r²SCAN gives a freestanding (112) thin film (t = 0.68 nm) of tetragonal NbAs in I4_1md, No. 109 (6 atomic layers, unlike faces with the top one Nb-terminated, with 3.2 O atoms/nm² adsorbed in an ordered layer on the top face, 300 K, current along [1-10], by projection on atomic spheres) (remark: magnetic here, unlike the bulk, perhaps spuriously; functionals differ widely on its moments; very sensitive to the Fermi level) a share of the ballistic conductance (layer 6 from the top, As) of 3.8 %. PBEsol (partly with r²SCAN force constants) + T-matrix and Boltzmann transport predicts that Zr_Al in B3 AlSb (charge +1, no free-carrier scattering) (remark: the same calculation in r2SCAN missed its lab check on dopants that give free carriers; the defect's scattering is probably a little low) has a lattice thermal conductivity at 300 K (1e17 defects/cm³) of 40.5 W/(m K), a lattice thermal conductivity at 300 K (1e18 defects/cm³) of 38.8 W/(m K), a lattice thermal conductivity at 300 K (1e19 defects/cm³) of 30.6 W/(m K), a lattice thermal conductivity at 300 K (1e20 defects/cm³) of 16.0 W/(m K) and a lattice thermal conductivity at 300 K (1e21 defects/cm³) of 5.66 W/(m K). HSE06 ΔSCF on r²SCAN geometries predicts that Sb_Al in rhombohedral LaAlO3 in R-3c, No. 167 (charge 0, atom: O with 1 Al at 1.80 Å, 1 Sb at 2.18 Å and 4 La at 2.37 to 3.22 Å, 2.2 Å from the defect) (remark: such values missed their lab check) has a core-level O 1s binding-energy shift (relative to the perfect crystal) of -0.75 eV. LDA predicts that monoclinic ZrO2 (P21/c) alloyed with Sr and Nb at 3.12% and 6.25% of the metal sites, respectively (stress-free, one quasi-random Zr29Nb2SrO64 cell) has a mean static permittivity (at fixed strain) of 20.5, a lowest principal static permittivity (at fixed strain) of 16.4, a middle principal static permittivity (at fixed strain) of 21.6 and a highest principal static permittivity (at fixed strain) of 23.6. r²SCAN gives an O atom (bonded to 3 In; 2.87 Å from the defect) at an O vacancy holding one H (charge +1; as H on metal; the missing O was bonded to 2 In and 2 Zn; nearest metals In at 1.9 Å, Zn at 2.0 Å, Zn at 2.4 Å, In at 2.6 Å and Ga at 3.5 Å) in amorphous InGaZnO_x (In/Ga/Zn molar ratio 5/1/3) (remark: such values missed their lab check; a learned potential made the glass) a quadrupole coupling C_Q of ¹⁷O of 5.03 MHz and a field-gradient asymmetry η of 0.21. PBEsol ΔSCF on r²SCAN+rVV10 geometries gives a Si atom (in Cl3Si; bonded to 3 Cl, and to As of the surface) of the adsorbed product of the step Si2Cl6 → SiCl3* + SiCl3* (SiCl3 = trichlorosilyl) on clean (110)-oriented GaAs surface (coverage 0.74 per nm²) (remark: not checked against measurements; the product may have lower forms) a core-level Si 2p3/2 binding-energy shift (relative to Si bonded to 3 Cl and Si in gaseous Si2Cl6) of -1.47 eV. LAK ΔSCF on r²SCAN geometries predicts that an O atom (neighbours In at 2.10 Å (which has 3 O), In at 2.10 Å (5 O), In at 2.24 Å (6 O); 2.3 Å from the defect) at an O vacancy (charge 0; the missing O was bonded to 4 In; nearest metals In at 1.4 Å, In at 2.0 Å, In at 2.4 Å, In at 2.8 Å and Zn at 3.7 Å) in non-crystalline In-Zn oxide of metal composition In:Zn = 2:1 (remark: not checked against measurements; a learned potential made the glass) has a core-level O 1s binding-energy shift (relative to its element's mean in the defect-free film) of -0.15 eV. r²SCAN+rVV10//rev-vdW-DF2 predicts that the MoO* → Mo* + O* step on Si-terminated Mo3Si(110) carrying a preadsorbed silicon density of 14.8 per nm² (1.35 nm² cell) (remark: the same calculation in rev-vdW-DF2 missed its lab check on clean surfaces' barriers; the surface itself rearranges; an adsorbed state may be short-lived; the layer has a lower arrangement that the search missed; the barrier may be too high, as the path starts above the reactants' lowest state; the saddle has no imaginary mode on a rigid slab; a lower path, on which other bonds change too, may exist) has an activation barrier from the adsorbed reactant of 0.67 eV. r²SCAN on r²SCAN+rVV10 geometries gives an O atom (in C6O5W; bonded to C, and to Al of the surface; O-C 1.21 Å, O-surface Al 1.94 Å) of reacted W(CO)6 (split into C6O5W (on Al and N) and O (on Al)) on clean (10-10)-oriented AlN surface (coverage 1.08 per nm²) (remark: other products may be lower) a Bader charge of O (ground state) of -1.32 e, a Bader charge of O (with the core hole, counting its charge) of -0.81 e and an adsorbate's gain of Bader electrons with the core hole (which overstates the charge transfer) of 0.26. G0W0@ωB97X-D3(BJ)//ωB97X-D3(BJ) predicts that gaseous Co(NH2)2 (name: diamidocobalt) (remark: not checked against measurements) has a binding energy of occupied level 7 (counted from the highest, with levels of like energy grouped) of 10.6 eV, a binding energy of occupied level 8 (counted from the highest, with levels of like energy grouped) of 11.4 eV, a binding energy of occupied level 9 (counted from the highest, with levels of like energy grouped) of 11.9 eV, a binding energy of occupied level 10 (counted from the highest, with levels of like energy grouped) of 12.1 eV, a binding energy of occupied level 11 (counted from the highest, with levels of like energy grouped) of 12.8 eV and a binding energy of occupied level 12 (counted from the highest, with levels of like energy grouped) of 13.0 eV. DD-r²SCAN predicts that W_Hf in orthorhombic HfO2 in Pca2_1, No. 29 (net spin 3 μB at charge -1 and 2 μB at charge -2) (remark: one charge is never the lowest (negative U); from an extrapolated curve; such barriers missed their lab check, and real ones can be far lower) has a classical capture barrier from the configuration-coordinate curves (electron capture at charge -1) of 0.01 eV and a Marcus capture barrier (electron capture at charge -1) of 0.02 eV. PBEsol on r²SCAN geometries gives vacancy-assisted Fe migration in hexagonal Ti in P6_3/mmc, No. 194 (on Ti's site, paired with a vacancy of Ti) a magnetic moment of Fe (at the transition state) of 1.73 μB.